DFT results

crystal; symmetry; system; functional; remark; result
TlSnBr3; R3c; Mg substituting for Tl, 1 in 6; r²SCAN; doubtful; "net spin moment of the cell 0.345 μB; largest spin moment on one atom 0.048 μB"
monoclinic AlGaInN3; Cc; -; GW (G0W0@HSE06); -; median energy of the optical transitions 8.819 eV
tetragonal GdKNaO5Ta; P4/nmm; S_O (4-fold site), 1 in 20; r²SCAN; -; substitution energy 3.22 eV
monoclinic GeO8Sn2Zn2; C2/m; -; GGA-PBEsol; -; mean electron mass 0.27 electron masses
rhombohedral C2Ge7Si5; R3m; P_Ge (site 7 of 7), 14.3% P; LAK; -; density of states within about 0.4 eV of the Fermi level 0.107 states/eV per atom
trigonal Sc2Y; P-3m1; Hf_Y, 1 in 9; PET-MAD-S 1.6 (machine-learned potential); -; substitution energy 0.22 eV
rhombohedral As4GaIn6P3; R3m; -; MACE-MPA-0+D3(BJ) (machine-learned potential); -; "shear modulus (Hill average) 23.96 GPa; Young's modulus (Hill average) 63.94 GPa; elastic constant C11 104.3 GPa; elastic constant C12 48.20 GPa; elastic constant C13 39.88 GPa; elastic constant C33 114.0 GPa"
monoclinic O5Ta2; C2/m; -; GGA-PBEsol; -; bulk modulus 67 GPa
orthorhombic CaCu2O3 (100) surface; Pmmn; 8.1 Å film; PBEsol+U; -; calculated band gap 0.50 eV
rhombohedral InN7Sc6; R-3; -; WC; -; "calculated widest gap near the Fermi level 0.593 eV; calculated gap between filled and empty levels 0.593 eV"
monoclinic As4La5Sb; C2/m; -; GGA-PBEsol; -; volume 29.5 Å³ per atom
tetragonal Hf5In2Nb (100) surface; I4/mmm; 10.8 Å film; SG4; doubtful: it includes the strain energy of another functional's geometry; surface energy 1.78 J/m²